Computed values

Task: estimate the EAM (force field) result for Ti3Ag (space group Pm-3n) (-2% biaxial strain in the (001) plane) (remark: without LO-TO splitting).
Answer: highest zone-center phonon frequency 408 cm⁻¹